Simulation summary

a free-standing (001) film of 6 cation layers cut from monoclinic (P21/c) HfO2 (2×1 cell, bare, doped with 2 In for Hf and 1 O vacancy per 53 Å² cell, dopants in the outermost cation layer) was studied in PBEsol on r2SCAN+rVV10 geometries (remark: not checked against measurements), where its solution energy (taking up bixbyite In2O3 and giving off monoclinic HfO2) equals -0.020 eV per In and its change on doping in the vacuum-level step (face near the dopants minus far face) equals -0.06 eV.

a polar o-phase (Pca21) Hf₀.₅Zr₀.₅O₂ (001) film with 6 layers of metal ions and vacuum on both sides (polar along c, Hf and Zr alternating plane by plane, 1×2 supercell, 2 OH⁻ added to the positive end and 2 H⁺ added to the negative end of the polarization, 2 In replacing Hf and 1 missing O per 53 Å² cell, dopants placed in the outermost cation layer at the negative end) was studied in LDA on r2SCAN+rVV10 geometries (remark: not checked against measurements; includes a lasting rearrangement of the host), where its solution energy (taking up bixbyite In2O3 and giving off monoclinic HfO2) equals -0.348 eV per In.

a free-standing (-111) film of 6 cation layers cut from monoclinic (P21/c) ZrO2 (bare, doped with 2 In for Zr and 1 O vacancy per 44 Å² cell, dopants in the middle layers) was studied in one-shot HSE06 on r2SCAN+rVV10 orbitals and geometries (remark: not checked against measurements), where its solution energy (taking up bixbyite In2O3 and giving off monoclinic ZrO2) equals 0.981 eV per In.

an isolated AlN(10-10) slab of 6 cation planes built from the P6_3mc wurtzite phase (1 In_Al in a bare 3×2 cell of 92 Å², dopants in the innermost layers) was studied in r2SCAN on r2SCAN+rVV10 geometries (remark: not checked against measurements), where its solution energy (taking up wurtzite InN and giving off wurtzite AlN) equals 0.659 eV per In and its magnitude of the change on doping in the vacuum-level step equals 0.04 eV.